FeSbSe (P21/c): theory against experiment

### Density
| source | value | notes |
|---|---|---|
| measured | 7.65 g/cm³ | arsenopyrite type, 298 K, X-ray density |
| HSE06 | 8.081 g/cm³ | calculated |
| r2SCAN | 7.9 g/cm³ | calculated |
| rev-vdW-DF2 | 7.86 g/cm³ | calculated |
| r2SCAN+rVV10 | 7.99 g/cm³ | calculated |
| optB88-vdW | 7.7 g/cm³ | calculated |